Calculated properties

formula  space group  case  method  remark  result  measured
cubic Cr3 Ge1  No. 223  -1% (001) biaxial strain  DFT-PBEsol  -  lowest optical-branch frequency at the BZ center (negative for an imaginary mode) 159.1 cm⁻¹  -
SrHfF6  Fm-3m  started as Fm-3m  MS0  -  calculated electronic band gap 7.84 eV  -
cubic Co2 Ge1  No. 225  -  DFT-PBEsol  -  mean atomic volume 12.8 Å³ per atom  -
hexagonal Si3 Zn1  No. 187  -  DFT-HSE06  -  electronic density of states near the Fermi level (within about 0.2 eV) 0.340 states/eV per atom; average Fermi velocity 12.12 10⁵ m/s  -
triclinic Al1 In3 S2 Se4  No. 1  -  DFT-PBEsol  -  speed of sound (longitudinal, polycrystalline) 3.078 km/s; transverse elastic wave velocity in the polycrystal 1.780 km/s; Debye characteristic temperature from elastic data 196.2 K  -
monoclinic Ga₂O₃  -  +2% strain along [010], no Poisson relaxation  DFT-PBEsol  -  ΔE vs. the undeformed cell 4.214 meV/atom; uniaxial stress σ (positive in tension) 6.277 GPa  -
monoclinic Br2 Cl2 Cs1 Cu2 Tl1  No. 5  -  DFT-r2SCAN  -  average Cl nearest-neighbor distance 2.124 angstrom; average Br nearest-neighbor distance 2.254 angstrom  -
zinc-blende MgSe  F-43m  -0.8% biaxial strain in the (001) plane  DD-r²SCANH  -  calculated electronic band gap 4.48 eV  unstrained MgSe (zinc blende, F-43m): band gap = 4.05 eV (300 K)
rhombohedral Ca1 Ni3  No. 166  -  DFT-PBEsol  -  electronic density of states near the Fermi level (within about 0.2 eV) 0.969 states/eV per atom; average Fermi velocity 2.763 10⁵ m/s  -
K4PtP2S8  P-1  -  DFT-PBEsol  -  Debye characteristic temperature from elastic data 180.7 K  -
tetragonal Ir1 Ru2  No. 139  -  DFT-r2SCAN  -  mean atomic volume 13.8 Å³ per atom  -
orthorhombic Ba1 Pb3 Se4  No. 65  -  DFT (LDA)  -  lowest optical-branch frequency at the BZ center (negative for an imaginary mode) 25.72 cm⁻¹  -
monoclinic Cu2 Hf1 Se5 Sr2  No. 12  -  DFT-r2SCAN  without LO-TO splitting  highest Γ-point phonon frequency 210 cm⁻¹  -
beta-BeO  -  -  WC  -  calculated minimum direct band gap 6.948 eV  BeO (P63mc): band gap = 10.59 eV (ground-state structure, not zinc-blende; at Γ)
GeS2  P42/nmc  +2.4% shear strain between [100] and [001]  DD-RSH-CAM  -  calculated minimum direct band gap 2.937 eV  -
tetragonal Cr1 Rh4  No. 87  +0.5% uniaxial strain parallel to [100]  DFT-r2SCAN  -  net spin moment 0.34 μB/atom  -
InGaSbAs  P4/nmm  -  LDA (VWN)  doubtful  electronic density of states near the Fermi level (within about 0.4 eV) 0.386 states/eV per atom  -
monoclinic In1 La1 Se3  No. 11  -  PET-OMAD-S (machine-learned potential)  -  lowest optical-branch frequency at the BZ center (negative for an imaginary mode) 34.99 cm⁻¹  -
monoclinic As1 In4 N1 Sb2  No. 6  -  DFT-PBEsol  -  mean atomic volume 27.0 Å³ per atom  -
orthorhombic Ag1 Sr2  No. 58  -  MACE-MPA-0 (machine-learned potential)  -  lowest optical-branch frequency at the BZ center (negative for an imaginary mode) 39.64 cm⁻¹  -
rhombohedral Mg2 Ti3  No. 166  -  DFT-r2SCAN  -  lowest optical-branch frequency at the BZ center (negative for an imaginary mode) 162.5 cm⁻¹  -
tetragonal ordered Mg₀.₂Hg₀.₈O  No. 87  using the MgCd₄O₅ cell parameters  SevenNet-l3i5 (machine-learned potential)  -  lowest optical-branch frequency at the BZ center (negative for an imaginary mode) -92.69 cm⁻¹  -
Hf3TaCN3  Pmm2  -  DFT-HSE06  doubtful: it includes the strain energy of another functional's geometry  heat of formation -1.47 eV atom⁻¹  -
monoclinic N1 P1 S2 Y4  No. 10  -  PET-OMat-S (machine-learned potential)  without LO-TO splitting  highest Γ-point phonon frequency 360 cm⁻¹  -